Li2SiS3 in Cmc2_1, no. 36, element: Li, temperature: 700, vacancies: 0 / PET-MAD, by classical dynamics / activation energy of Li's diffusion in the perfect crystal, in dynamics under a universal potential 1.23 eV